First-principles data

theta-Al2O3, Ga_{Al}-F_{O} pair, spin-1/2 complex with net charge 0 and nearly Cs symmetry, on the aluminum and oxygen sites with 4 O and 3 Al neighbors at mean distances of 1.77 and 1.83 Å respectively
functional: DD-PBE0 on HSE06 geometries
remark: this charge is never the stable one
sum of Al atomic spin populations: 0.06 electrons
sum of F atomic spin populations: 0.12 electrons
sum of Ga atomic spin populations: 0.46 electrons
sum of O atomic spin populations: 0.36 electrons

Rh(CH2CHCH2)(CO)2(ads) on CH2CHCH2-precovered Rh(211) with a CH2CHCH2 areal density of 1.9 × 10^14 cm⁻², periodic surface cell of 1.07 square nanometres
functional: rev-vdW-DF2
remark: the layer rearranges into a higher form than its reference, and a lower one may exist
nearest-neighbour distance from adsorbate Rh to surface Rh: 2.63 Å
nearest surface Rh distance from adsorbate C: 2.01 Å
intra-adsorbate C–C bond length: 1.46 Å
longest Rh–C bond in the adsorbed species: 2.13 Å
intramolecular C–O bond length of the adsorbed species: 1.18 Å

amorphous ternary oxide containing gallium and zinc in a mole ratio of 1 to 1, Zn atom (neighbours O at 1.93, 1.97, 2.23 and 2.35 Å; H at 1.66 Å; nearest metal Ga at 2.76 Å; 1.66 Å from the defect) at interstitial H (charge -1; as H on metal; nearest metals Zn at 1.7 Å, Ga at 1.8 Å, Zn at 2.6 Å, Ga at 2.7 Å and Zn at 2.7 Å)
functional: HSE06 ΔSCF on r2SCAN geometries
remark: not checked against measurements; a learned potential made the glass; usually not the lowest form at this charge; without the cell's charged background, about 0.2 eV higher per unit of positive charge
XPS chemical shift ΔEb of the Zn 2p level relative to its mean in the defect-free film: -0.16 eV

amorphous ternary oxide containing gallium and zinc in a mole ratio of 1 to 2, O atom (bonded to 1 Ga and 2 Zn; 3.43 Å from the defect) at interstitial H (charge +1; as a hydroxyl; nearest metals Zn at 2.4 Å, Zn at 2.5 Å, Ga at 2.6 Å, Zn at 2.7 Å and Ga at 3.4 Å)
functional: LAK on r2SCAN geometries
remark: such values missed their lab check; a learned potential made the glass; includes a lasting rearrangement of the glass
¹⁷O quadrupole coupling constant (C_Q): 5.09 MHz

α-quartz SiO2 in P3_221, no. 154, Sn_{Si}-S_{O} pair, charge -1, spin 1/2, about C1 symmetry, nucleus: Si with 4 O at 1.57 to 1.63 Å, 3.37 Å from the atom with the most spin
functional: PBEsol on HSE06 geometries
spin density integrated over the atom's Voronoi cell: 0.002 electrons

wurtzite GaN, Zn_{Ga}-Cd_{Ga} pair, charge -1, spin 1/2, about C1 symmetry, nucleus: Cd with 4 N at 2.15 to 2.22 Å, part of the defect, 2.22 Å from the atom with the most spin
functional: HSE06 hybrid DFT
spin density integrated over the atom's Voronoi cell: 0.041 electrons
local s-channel spin population (PAW-sphere projection): -0.011 electrons
site-projected net spin of p character (PAW sphere): 0.024 electrons
Nd↑ − Nd↓ in the atom's PAW sphere: 0.034 electrons
f-orbital spin population in the atom's PAW sphere: 0.003 electrons

an extra O atom in amorphous W64B20N16, in one cell, at the highest saddle of the easiest endless path, with nearby atoms W 1.97, W 2.03, W 2.18 Å away, without zero-point energy
functional: PBEsol on rescaled r2SCAN geometries
remark: not checked against measurements; an unconverged hop may be higher; for H in metallic glasses such barriers are mostly above the measured ones; a learned potential made the glass
activation energy Qp for permeation from gaseous triplet O2 on a per-atom basis: -0.63 eV

low-density non-crystalline InGaZnO4 (mass density 5.24 g/cm³), Ga atom (bonded to 4 O; 3.10 Å from the defect) at an O vacancy with one H 2.5 Å away (charge -1; as H on metal; the missing O was bonded to 1 In and 2 Zn; the metals nearest to the vacant site are Zn at 1.2 Å, In at 1.9 Å, Zn at 2.8 Å, Ga at 3.1 Å and Ga at 3.4 Å)
functional: r2SCAN meta-GGA
remark: such values missed their lab check; a learned potential made the glass; metals trap two of the electrons, and in HSE06 such forms are almost never as stable as charge +1; the sign means little, as η is near 1
⁷¹Ga C_Q: 14.0 MHz
asymmetry parameter of the nuclear quadrupole interaction: 0.93